DFT results

DD-RSH-CAM predicts that La_Li in LiNbO3-type lithium tantalate (remark: a further charge may be stable) has a max. stable charge state q of 2 e and a lowest thermodynamically stable charge state of 0.00 e.

ωB97M-V//PBE0-D3(BJ) gives the gas-phase reaction WF6(OMe2) → WF6 + Me2O (remark: this method missed its lab check; a ligand is only loosely held) a BDE_298 of 8.9 kJ mol⁻¹, a ΔG_rxn at 298 K and 1 bar of -25 kJ mol⁻¹, a ΔG_rxn at 500 K and 1 bar of -52 kJ mol⁻¹ and a ΔG_rxn at 700 K and 1 bar of -80 kJ mol⁻¹.